Simulation summary

When cubic B6 Si1 (Pm-3m) is calculated with HSEsol, the formation energy is 0.51 eV per atom. In the lab, B6 Si1 (phase not stated) shows a formation enthalpy of -122 kJ/mol.
We ran PBE on hexagonal iron phosphide Fe2P (P-62m) and found that its formation energy is -0.47 eV per atom. In the lab, it shows a formation enthalpy of -160.3 kJ/mol (298 K, relative to white phosphorus).
When hexagonal YNiAl intermetallic (P-62m) is calculated with HSEsol, the formation energy is -0.64 eV per atom.
When rock-salt BaS (Fm-3m) is calculated with vdW-DF3-opt2, the formation energy is -2.24 eV per atom. Measurements on it find a formation enthalpy of -463.6 kJ/mol, or -2.402 eV/atom (298.15 K, solution calorimetry and equilibria).